First-principles data

crystal	system	theory	remark	areal number density of film Al to electrode Pt contacts [per nm²]	shortest distance from a film aluminum atom to an electrode platinum atom [Å]	mean interfacial bond length between film Al and electrode Pt [Å]
shorted capacitor of wurtzite Al0.67Sc0.33N (0001) on Pt(111) and under Ti-ended TiN(111)	8 cation planes thick, ordered alloy with zigzag chains of the rarer cation, fcc Pt and rock-salt TiN strained to fit the film, abrupt single-domain model, polarized toward the top interface, at the interface that the polarization points away from	r²SCAN+rVV10	not checked against measurements; the top electrode is strained by up to 5.6%	21.7	3.01	3.05
wurtzite Al0.67Sc0.33N(0001) capacitor with short-circuited Pt(111) electrodes	8 cation planes thick, ordered alloy with zigzag chains of the rarer cation, fcc Pt strained to fit the film, abrupt single-domain model, with 1/3 N removed for each outermost cation at its top interface, polarized toward the top interface, at the interface that the polarization points away from	r²SCAN+rVV10	not checked against measurements	21.7	2.99	3.03